MoO2Cl2 adsorbed on a full inhibitor layer of butanal (bound by butanal → C4H7O* + ½ H2; 5.9 per nm²) on clean Mo(110) (cell footprint 1.54 nm²) was studied in transition-state theory on rev-vdW-DF2//r2SCAN+rVV10 (remark: not checked against measurements; it binds more strongly between the inhibitors; the adsorbed precursor is ionized, so this holds only at about one per cell; with estimated vibrations), where its Arrhenius Ea for molecular desorption at 400 °C equals 0.47 eV, its log10 of the rate coefficient for molecular desorption in s⁻¹ at 250 °C equals 11.8 and its log10 of the rate coefficient for molecular desorption in s⁻¹ at 400 °C equals 12.9. The reaction Si(nPr)(OMe)3 → Si(nPr)(OMe)2* + OMe* (with further changes of bonds; Si(nPr)(OMe)3 = trimethoxy(propyl)silane) on amorphous HfO2 with 6.7 OH/nm² (cell footprint 1.19 nm²) was studied in optB88-vdW//r2SCAN+rVV10 (remark: not checked against measurements; one patch of a glass that a learned potential made; other bonds change too), where its ΔE, separated reactants → adsorbed products equals -1.96 eV. A C atom (bonded to 3 H and Al; C-Al 1.99 Å; one of 2 alike) of intact adsorbed AlMe3 on α-cristobalite SiO2(101) with 4.9 single silanols per nm² (coverage 0.61 per nm²) was studied in HSE06 ΔSCF on r2SCAN+rVV10 geometries (remark: its lab check passed, but had no case like this), where its BE(C 1s) relative to E_vac of the surface prior to adsorption (single-line experimental calibration) equals 288.56 eV. The etch step (*Si)3Si• + HCl(g) → (*Si)3SiCl + H(g) (the dangling bond taking Cl from HCl) on Si(111) whose top-layer Si atoms each carry one F (simulation cell with a 1.15 nm² cross-section parallel to the surface) was studied in transition-state theory on r2SCAN+rVV10 (remark: this method missed its lab check on barriers; semilocal DFT tends to lower or remove radicals' barriers), where its log10 of the rate per vacant site in s⁻¹ for barrier crossing from the gas phase, 1 Torr and 25 °C equals -3.9, its log10 of the rate per vacant site in s⁻¹ for barrier crossing from the gas phase, 1 Torr and 250 °C equals -0.5, its log10 of the rate per vacant site in s⁻¹ for barrier crossing from the gas phase, 1 Torr and 600 °C equals 1.6, its log10 of the kinetic constant in s⁻¹ for the adsorbed molecule passing over the barrier at 25 °C equals 1.6 and its log10 of the kinetic constant in s⁻¹ for the adsorbed molecule passing over the barrier at 250 °C equals 6.4. Within scalar-relativistic Hartree-Fock, an isolated pair of neutral Ni and Te atoms (lowest electronic state found, relative to the separate atoms) (remark: not checked against measurements) is found to have a two-body interaction energy at 0.7 Å separation of 677.8 eV, a two-body interaction energy at 0.8 Å separation of 418.3 eV, a two-body interaction energy at 0.9 Å separation of 264.1 eV, a two-body interaction energy at 1 Å separation of 164.0 eV, a two-body interaction energy at 1.1 Å separation of 102.6 eV and a two-body interaction energy at 1.2 Å separation of 66.17 eV. Within PBE0-D3(BJ)//ωB97X-D3(BJ), the gas-phase dissociative electron attachment e⁻ + GeCl2(NMe2)2 → GeCl2(NMe2)⁻ + NMe2 (remark: not checked against measurements) is found to have a thermodynamic energy threshold E_thr at 0 K of -0.09 eV. Within r2SCAN meta-GGA, an In atom (neighbours O at 2.16, 2.16, 2.17, 2.22, 2.22 and 2.24 Å; nearest metal Ga at 3.05 Å; 5.52 Å from the defect) at an O vacancy holding one H (charge 0; as H on metal; the missing O was bonded to 2 In, 1 Ga and 1 Zn; nearest metals In at 1.6 Å, Ga at 2.3 Å, Zn at 2.3 Å, In at 2.4 Å and Ga at 3.4 Å) in a-InGaZnO4 cooled at a rate of 3 × 10¹² K/s (remark: not checked against measurements; a learned potential made the glass; it may ionize in a larger cell; this method's Ga and In couplings were 30 to 70% too small in two measured radicals; the isotropic part lacks core polarization; this form is never the stable one in HSE06) is found to have a ¹¹⁵In isotropic hyperfine coupling constant of 95.0 MHz, a ¹¹⁵In HFCC (smallest-magnitude principal component) of 94.5 MHz, a ¹¹⁵In hyperfine coupling tensor principal component (intermediate in magnitude) of 94.7 MHz and a principal ¹¹⁵In hyperfine coupling constant of greatest magnitude of 96.0 MHz. Within ωB97X-D3(BJ), gaseous CF3C≡CF⁻ (doublet, anion of: tetrafluoropropyne) is found to have a carbon–fluorine bond length of 1.379 Å, a shortest C–C bond length of 1.291 Å and a C-C bond length (max.) of 1.454 Å. Within B2GP-PLYP-D3(BJ)//ωB97X-D3(BJ), the gas-phase dissociative electron attachment e⁻ + ScCl2(NHMe) → ScCl(NHMe) + Cl⁻ (remark: not checked against measurements) is found to have a thermodynamic energy threshold E_thr at 0 K of 1.90 eV. Within PBEsol ΔSCF on r2SCAN+rVV10 geometries, a C atom (bonded to H, O and C, and to Ru of the surface) of intact adsorbed benzaldehyde on (2×2)-O/Ru(0001) (0.25 ML, hcp hollow) (coverage 0.99 × 10¹⁴ cm⁻²) (remark: its lab check passed, but had no case like this; a bond of the surface opens) is found to have a BE(C 1s) relative to the Fermi edge with single-line experimental calibration of 285.28 eV. An O atom (neighbours Ga at 1.82 Å (which has 4 O), Ga at 1.90 Å (4 O), In at 2.25 Å (5 O), In at 2.56 Å (7 O); 2.57 Å from the defect) at an O vacancy (charge +2; the missing O was bonded to 2 In and 1 Ga; nearest metals Ga at 2.5 Å, In at 2.5 Å, In at 2.6 Å, Ga at 2.7 Å and In at 3.4 Å) in non-crystalline In-Ga oxide of metal composition In:Ga = 1:1 (spectral broadening 1 eV, measured ZnO peak used as the energy calibration standard) was studied in r2SCAN with half a core hole (remark: not checked against measurements; a learned potential made the glass), where its X-ray absorption cross-section σ at O K-edge peak 1 of 4 equals 1.06 Mb, its O K-edge XAS peak cross-section (peak 2 of 4) equals 1.07 Mb, its O K-edge XANES peak cross-section (peak 3 of 4) equals 0.79 Mb and its σ_abs at the 4th of 4 O K-edge maxima equals 0.41 Mb. Within HSE06 hybrid DFT, Y_Hf in 1T-HfS2 (P-3m1) (Δμi = 0 for all elements, relative to the elemental phases) (remark: a hybrid suits this metal reservoir poorly; not checked against measurements) is found to have a midgap formation energy of 0.02 eV, a most stable charge state with the Fermi level at midgap of -1 e and a ΔEf(q = -1) with the Fermi energy at the VBM of 0.93 eV. Within r2SCAN-D4/SMD//B3LYP-D4, the aqueous cleavage of the Ge-Si bond of Ge(OSiH3)2(SiH3)-SiH3 (a cluster model of SiGe under its native oxide) by water (in neat water with 3 additional explicit waters, direct route without adduct formation) (remark: this method missed its lab check; ωB97M-V's barriers for Ge and SiGe are far above those from measured etch rates) is found to have a Gibbs free energy barrier at 25 °C (largest rise from the reactants or any preceding minimum) of 149.2 kJ/mol and a log10 of the Eyring rate constant per bond (s⁻¹) in pure water at 25 °C of -13.3. Within r2SCAN + T-matrix and Boltzmann transport, Se on C's site in 4H-SiC (P63mc) (4H polytype, hexagonal (h) C site, neutral, 1e20 defects/cm³) (remark: this method missed its lab check) is found to have a 300 K lattice thermal conductivity k⊥c of 174 W/m·K and a lattice thermal conductivity along the c axis at 300 K of 156 W/m·K. a perovskite cell of 8 CaTiO3 units with 4 of its titanium atoms replaced by tin (single stress-free SQS cell, P1, axes apc ≤ bpc ≤ cpc) was studied in DFT (PBEsol) (remark: the same calculation in r2SCAN+rVV10 missed its lab check; the cell is polar, so this may be a frozen ferroelectric's response), where its soft TO mode frequency for E ∥ a equals 111 1/cm, its wavenumber of the soft transverse optical phonon polarised along b equals 265 1/cm, its frequency of the c-polarised soft phonon equals 136 1/cm, its fraction of the a-axis ionic permittivity due to the soft mode equals 0.46, its soft-mode share of the b-axis lattice permittivity equals 0.09 and its soft-mode dielectric strength normalised to the sum over all polar phonons (E ∥ c) equals 0.09. the reaction Ir(CH2CHCHCH2)(Cp)* → Ir(CH2CHCHCH2)* + (Cp)* on Ir(211) was studied in RPBE//rev-vdW-DF2 (remark: the saddle has no imaginary mode on a rigid slab; the barrier may be far too high, as the path may not begin at the reactant's lowest pose; DFT didn't follow the whole path), where its activation barrier relative to the adsorbed reactant equals 0.65 eV and its transition-state energy relative to the gas-phase reactant equals -1.19 eV. tetragonal (P42/nmc) Hf0.5Zr0.5O2 with Sn on 6.25% of the cation sites and uncompensated vacancies on 1.56% of the O sites (stress-free, one quasi-random Hf15Zr15Sn2O63 cell) was studied in HSE06 hybrid DFT (remark: not checked against measurements; the tetragonal cell is distorted, and is tetragonal only on average), where its theoretical band-gap energy (counting any defect levels) equals 4.0 eV. Within PBEsol on r2SCAN geometries, W_i in hexagonal NbN (P-6m2) (remark: not checked against measurements) is found to have a heat of solution of W from bulk tungsten of 12.36 eV. Within transition-state theory on HSE06-D3(BJ)//r2SCAN+rVV10, the reaction N-H* + HfCp(NMe2)3 → N-Hf(C5H5)(NMe2)2* + HNMe2 (HfCp(NMe2)3 = (cyclopentadienyl)tris(dimethylamido)hafnium) at a full inhibitor layer of benzenethiol (bound by PhSH + NH2* → C6H5S* + NH3; 3.4 per nm²) on amorphous Si3N4 surface with 4.3 NH2 nm⁻² and 4.3 NH nm⁻² (1.16 nm² slab cell, gas phase at 10 Pa) (remark: not checked against measurements; from a constrained structure, not a true saddle; its edge-sharing tetrahedra may be unusually reactive; one patch of a glass that a learned potential made; the final products' energy is unknown; the slab has a lower form; with estimated vibrations) is found to have a log10 of the site-normalized net reaction rate in s⁻¹ at 150 °C, with competing channels neglected of -81.3, a log10 of the site-normalized net reaction rate in s⁻¹ at 250 °C, with competing channels neglected of -66.6 and a log10 of the site-normalized net reaction rate in s⁻¹ at 350 °C, with competing channels neglected of -56.6. Al-doped tetragonal (P42/nmc) Hf0.5Zr0.5O2 with Al on 12.5% of cation sites and compensating vacancies on 3.12% of O sites (fully relaxed, single Hf14Zr14Al4O62 SQS) was studied in r2SCAN+rVV10 (remark: the tetragonal cell is distorted, and is tetragonal only on average), where its mean Al charge state from Bader partitioning, positive for electron loss equals 2.58 e, its mean Hf charge state from Bader partitioning, positive for electron loss equals 2.73 e, its mean Zr charge state from Bader partitioning, positive for electron loss equals 2.69 e and its mean O charge state from Bader partitioning, positive for electron loss equals -1.39 e. gaseous MoMe6 (name: hexamethylmolybdenum) was studied in ωB97M-V//ωB97X-D3(BJ) (remark: not checked against measurements), where its vertical ionization potential equals 8.73 eV, its AIE (cation is a loosely bound fragment complex) equals 5.35 eV, its EA (vertical) equals 1.18 eV, its adiabatic electron affinity (EA_a) equals 2.00 eV and its vertical detachment energy of the anion equals 2.21 eV. a tetragonal CuAl2(111) slab (I4/mcm) (outer planes as cut: Al/Cu2/Al/Al2 at depths of 0.0/0.2/0.4/1.0 Å, axes: 6.0 × 6.0 × 4.9 Å) was studied in optB88-vdW//rev-vdW-DF2 (remark: not checked against measurements), where its E_vac − EF equals 4.4 eV. F on O's site next to a vacancy of Al in α-Al2O3 (R-3c) (charge 0, spin 1, about C1 symmetry, nucleus: O with 4 Al at 1.86 to 2.07 Å, 2.29 Å from the atom with the most spin) was studied in HSE06 hybrid DFT, where its integrated p spin density inside the atomic PAW sphere equals 0.124 electrons. Within PBE0-D3(BJ)/SMD//B3LYP-D4, aqueous-phase silicon–nitrogen bond hydrolysis assisted by NH3 in silicon nitride modeled as the Si(OH)3-NH2 cluster (explicit solvation by 3 further H2O, 1 mol dm⁻³ etchant, by an associative mechanism) (remark: this method missed its lab check; in ωB97M-V/SMD it lies below a neighboring minimum, so is no barrier from that side) is found to have a ΔG‡(TS2, H transfer) measured from the separated reactants at 25 °C of 7.4 kJ/mol. the gas-phase reaction Mo(NEtMe)4 → MoH(NEtMe)3 + MeN=CHMe was studied in ωB97M(2)//PBE0-D3(BJ) (remark: not checked against measurements; the saddle lies below the separated products; the products need a change of spin), where its one-step activation enthalpy at 298 K equals 96.8 kJ/mol. Within CCSD(T)//ωB97X-D3(BJ), dissociative electron attachment to gas-phase Ga(CF3) giving CF3⁻ and Ga (remark: not checked against measurements) is found to have a thermodynamic energy threshold E_thr at 0 K of 1.04 eV. orthorhombic LaCuGe2 (Cmcm) (r2SCAN-relaxed structure, c < a < b) was studied in r2SCAN + Boltzmann transport with a constant relaxation time (remark: this method missed its lab check on Hall coefficients for a constant mean free path; the mean Hall coefficient's sign depends on the scattering that is assumed; so anisotropic that a polycrystal's value can lie far from the mean), where its ordinary Hall effect (OHE) coefficient in a weak a-axis magnetic field at 295 K (negative for electrons) equals 1.55 ×10⁻¹⁰ m³/C, its ordinary low-field Hall coefficient RH for B ∥ b at 295 K (negative for electrons) equals 1.93 ×10⁻¹⁰ m³/C, its ordinary part of the weak-field Hall coefficient at 295 K for H//c (RH < 0 if electron-like) equals 0.142 ×10⁻¹⁰ m³/C and its ordinary RH at 295 K (low-field limit, directional average, negative if electron-like) equals 1.21 ×10⁻¹⁰ m³/C. Within PBE0-D3(BJ)//ωB97X-D3(BJ), the gas-phase dissociation BBr3(CO) → BBr3 + CO (remark: not checked against measurements) is found to have a bond dissociation energy at 0 K of 0.26 eV. La,Nb-codoped polar orthorhombic ZrO2 (Pca2₁) with 3.12% La and 3.12% Nb on the cation sites (zero pressure, single Zr30LaNbO64 SQS realization, lowest switching path found with all atoms free to move independently, 32 f.u.) was studied in DFT-LDA (remark: not checked against measurements), where its polarization switching barrier equals 25.4 meV per formula unit. An I atom (bonded to 3 W of the surface) of reacted EtI (split into C2H5 (on W) and I (on W)) on clean W(110) (coverage 0.88 × 10¹⁴ cm⁻²) was studied in RPBE ΔSCF on r2SCAN+rVV10 geometries (remark: its lab check passed, but had no case like this; other products may be lower), where its BE(I 3d5/2) relative to the Fermi edge with single-line experimental calibration equals 620.27 eV. SiH2OC(CH3)(CHC(CH3)(O))* → acac* + SiH2* on Cu(111) (acac: acetylacetonate) was studied in rev-vdW-DF2 (remark: this method missed its lab check), where its activation barrier relative to the adsorbed reactant equals 0.82 eV. An H atom (neighbours In at 1.92 Å (which has 4 O), In at 1.97 Å (4 O), In at 2.39 Å (5 O); nearest O at 2.66 and 2.79 Å) at an O vacancy holding two H (charge +2; as one H on metal and a hydroxyl; the missing O was bonded to 3 In; nearest metals In at 2.1 Å, In at 2.1 Å, In at 2.3 Å, In at 3.4 Å and In at 3.6 Å) in amorphous In-Zn oxide (In:Zn = 5:1) was studied in r2SCAN meta-GGA (remark: such values missed their lab check, which had only other elements; a learned potential made the glass; includes a lasting rearrangement of the glass), where its electric quadrupole coupling constant C_Q of the ²H nucleus equals 0.050 MHz and its quadrupolar asymmetry equals 0.19.